Computed values

Task: estimate the r2SCAN+D3(BJ) result for scheelite-type YVO4 (I41/a) (-3% biaxial strain in the (100) plane).
Answer: lowest optical phonon at the zone centre (negative if imaginary) 153.3 cm⁻¹, mean electronic relative permittivity 4.736 and long-wavelength refractive index (mean over directions) 2.176
Measurements on unstrained YVO4 (tetragonal, I41/amd) find a refractive index of 2.1 (single crystal, average index).

Task: estimate the MACE-MPA-0 (machine-learned potential) result for tetragonal In<sub>2</sub>Al<sub>2</sub>SbAs<sub>3</sub> (P-4m2, tetragonal).
Answer: lowest optical phonon at the zone centre (negative if imaginary) 42.87 cm⁻¹

Q: What does HSE give for KRb3Pd2H4 (Amm2) (-2.4% uniaxial strain along [010], other dimensions held)?
A: The lowest optical phonon at the zone centre (negative if imaginary) is 42.85 cm⁻¹.

Q: What does HSE give for K2Ag2ThS4 (C2/m) (+0.8% uniaxial strain along [100])?
A: The lowest optical phonon at the zone centre (negative if imaginary) is 57.10 cm⁻¹.

Task: estimate the HSE12s result for orthorhombic CdPbSe<sub>2</sub> (Pmc2<sub>1</sub>, orthorhombic).
Answer: lowest optical phonon at the zone centre (negative if imaginary) 18.94 cm⁻¹

Task: estimate the rVV10 result for monoclinic C<sub>2</sub>F<sub>4</sub> (P2<sub>1</sub>/c, monoclinic) (at 3 GPa).
Answer: lowest optical phonon at the zone centre (negative if imaginary) 77.62 cm⁻¹

Q: What does HSE give for cubic HfIn<sub>3</sub>N<sub>4</sub> (Pm-3m, cubic)?
A: The lowest optical phonon at the zone centre (negative if imaginary) is 105.4 cm⁻¹.

Q: What does rVV10 give for trigonal NbSn<sub>3</sub>S<sub>8</sub> (P-3m1, trigonal)?
A: The lowest optical phonon at the zone centre (negative if imaginary) is -88.80 cm⁻¹.

Task: estimate the GGA-PBEsol result for tetragonal In<sub>3</sub>GaBi<sub>4</sub> (I-42m, tetragonal).
Answer: lowest optical phonon at the zone centre (negative if imaginary) 22.90 cm⁻¹

Q: What does GGA-PBEsol give for orthorhombic HfTi<sub>2</sub>O (Cmmm, orthorhombic)?
A: The lowest optical phonon at the zone centre (negative if imaginary) is 155.9 cm⁻¹.

Task: estimate the GGA-PBEsol result for triclinic NaScGeBr<sub>3</sub>Cl<sub>3</sub> (P1, triclinic).
Answer: lowest optical phonon at the zone centre (negative if imaginary) 33.49 cm⁻¹, mean electronic relative permittivity 4.108 and long-wavelength refractive index (mean over directions) 2.027

Q: What does HSE give for C54 TiSi<sub>2</sub> (-2.4% biaxial strain in the (001) plane)?
A: The lowest optical phonon at the zone centre (negative if imaginary) is 205.1 cm⁻¹.

Task: estimate the rigid-ion Morse (force field) result for tetragonal BaCu<sub>2</sub>O<sub>2</sub> (I4<sub>1</sub>/amd, tetragonal) (remark: doubtful: it relaxed to a cell whose proportions differ from the given one's by over 8%).
Answer: lowest optical phonon at the zone centre (negative if imaginary) -38.67 cm⁻¹

Task: estimate the SevenNet-l3i5 (machine-learned potential) result for tetragonal Hf<sub>4</sub>ZrCu (P4/mmm, tetragonal).
Answer: lowest optical phonon at the zone centre (negative if imaginary) 38.53 cm⁻¹

Task: estimate the HSE result for triclinic CaAlGa<sub>3</sub>O<sub>7</sub> (P1, triclinic) (+2% uniaxial strain along [010]).
Answer: lowest optical phonon at the zone centre (negative if imaginary) 89.80 cm⁻¹

Task: estimate the GGA-PBEsol result for monoclinic HfNbMo<sub>2</sub> (Pm, monoclinic).
Answer: lowest optical phonon at the zone centre (negative if imaginary) 124.0 cm⁻¹, electron-phonon coupling constant λ 0.640 and electrons' mean free path at 300 K 4.935 nm

Task: estimate the GGA-PBEsol result for tetragonal Al<sub>3</sub>NAs<sub>2</sub> (I-4m2, tetragonal) (+1.5% biaxial strain in the (001) plane).
Answer: lowest optical phonon at the zone centre (negative if imaginary) 81.81 cm⁻¹, mean lattice thermal conductivity at 300 K 15.83 W/(m K), lattice thermal conductivity across the c axis at 300 K 18.45 W/(m K) and mean lattice thermal conductivity at 300 K with a single isotope of each element 15.83 W/(m K)

Q: What does r²SCAN give for monoclinic Y<sub>6</sub>In<sub>3</sub>PN<sub>2</sub> (C2/m, monoclinic)?
A: The lowest optical phonon at the zone centre (negative if imaginary) is 52.67 cm⁻¹.

Task: estimate the GGA-PBEsol result for orthorhombic TiPt<sub>2</sub> (Immm, orthorhombic).
Answer: lowest optical phonon at the zone centre (negative if imaginary) 91.05 cm⁻¹

Q: What does optPBE-vdW give for Pb3SnS2Se2 (Cmmm)?
A: The lowest optical phonon at the zone centre (negative if imaginary) is -77.26 cm⁻¹.

Q: What does EAM (force field) give for Ti2AgAl3 (Cmmm) (remark: doubtful: it relaxed to a cell whose proportions differ from the given one's by over 8%)?
A: The lowest optical phonon at the zone centre (negative if imaginary) is 98.78 cm⁻¹.

Q: What does GFN1-xTB (tight binding) give for rhombohedral GeSi<sub>9</sub> (R3m, rhombohedral)?
A: The lowest optical phonon at the zone centre (negative if imaginary) is 60.64 cm⁻¹.

Q: What does PET-OMat-S (machine-learned potential) give for Mn2AlPb (I4mm)?
A: The lowest optical phonon at the zone centre (negative if imaginary) is 51.59 cm⁻¹.

Task: estimate the PET-MAD-S 1.6 (machine-learned potential) result for Sr2GeN2F2 (P-3m1).
Answer: lowest optical phonon at the zone centre (negative if imaginary) 65.47 cm⁻¹